Simulation summary

DFT (r2SCAN) predicts that a defect pair of a niobium-for-molybdenum substitution and hydrogen at an interstitial site in 2H-molybdenum disulphide (P63/mmc) (2H polytype, at the measured lattice, charge 0, atom: S with 1 H at 1.36 Å, 2 Mo at 2.38 Å and 1 Nb at 2.42 Å, 1.4 Å from the defect) has a Bader charge of S (ground state) of -0.54 e and a change in the Bader charge of S (from the perfect crystal) of 0.08 e.